DFT results

DFT (LDA) predicts that CdH12TeO9 (R3) (remark: doubtful) has a hole mass (harmonic mean over directions) of 4.811 m_e. hybrid DFT (HSE06) gives Pb3MgS4 (Cmmm) a volume of 24.4 Å³ per atom. DFT (r2SCAN) predicts that Sr2CuPd3P4 (P-4m2) (lattice parameters set to Sr2CuNi3P4 values) has a mean distance to the nearest neighbour of 2.497 Å and a mean distance from the Pd site to its first shell of neighbours of 2.354 Å. DFT (r2SCAN) predicts that SmAuO2 (R-3m) has a density of states within about 0.2 eV of the Fermi level of 1.194 states/eV per atom, a mean Fermi velocity of 0.515 10⁵ m/s, a spin polarisation near the Fermi level of 100 % and a largest spin moment on one atom of 4.909 μB. HSE06+D3(BJ) gives C8H7ClO2Ru (P-1) (remark: doubtful) a hole mass (harmonic mean over directions) of 7.915 m_e. r2SCAN+D3(BJ) gives CClN (R3m) a hole mass (harmonic mean over directions) of 1.811 m_e, a shear modulus (Hill average) of 5.22 GPa, a Young's modulus (Hill average) of 13.38 GPa, an elastic constant C11 of 13.84 GPa and an elastic constant C12 of 5.33 GPa. rMS-RPBEl predicts that Mg3Co4Ga (P4/mmm) (lattice parameters set to Mg3Rh4Ga values) (remark: doubtful: the cell isn't fully relaxed) has a density of states within about 0.2 eV of the Fermi level of 0.801 states/eV per atom, a spin polarisation near the Fermi level of -49.58 % and a largest spin moment on one atom of 1.498 μB. DFT-PBEsol gives V3PO7 (R3m) (parallel magnetic moments) a volume of 11.5 Å³ per atom. hybrid DFT (HSE06) predicts that Cs2PdF6 (Fm-3m) has a calculated band gap of 4.66 eV. OFR2 predicts that MoZrW2C4 (P2/m) (remark: doubtful: it includes the strain energy of another functional's geometry) has a formation energy of -0.19 eV per atom. DFT (LDA) gives 8H-ZnS (P63mc) a calculated smallest direct gap of 2.030 eV. Experimentally, it has a band gap of 3.83 eV (8H). optB88-vdW gives AlB2-type WB2 (P6/mmm) an elastic constant C13 of 236.4 GPa, an elastic constant C33 of 390.9 GPa, an elastic constant C44 of 116.4 GPa, a Poisson's ratio (Hill average) of 0.296, a longitudinal speed of sound in a polycrystal of 6.344 km/s and a transverse speed of sound in a polycrystal of 3.414 km/s. DFT (r2SCAN) predicts that C8H5ClN4 (P-1) has a calculated band gap of 2.95 eV. LAK predicts that AgLaPt2Al2 (P-3m1) has a density of states within about 0.2 eV of the Fermi level of 0.506 states/eV per atom. DFT-PBEsol gives Fe3Tl2B2 (Cmmm) a net magnetic moment of 0.71 μB per atom. MACE-MPA-0 (machine-learned potential) gives TiNbO4 (I-4m2) ([100], [001] shear strain component = +2.25%) an energy relative to the unstrained cell of 0.725 meV/atom and a shear stress of 0.831 GPa.